CuZr in No. 11, r²SCAN geometry, a < b < c setting; LAK + Boltzmann transport with a constant mean free path (remark: the same calculation in r2SCAN missed its lab check; the lattice has imaginary phonons at 295 K in one or more functionals; the mean Hall coefficient's sign depends on the scattering that is assumed); ordinary weak-field Hall coefficient at 295 K (negative if electron-like) (averaged over directions): 0.287 ×10⁻¹⁰ m³/C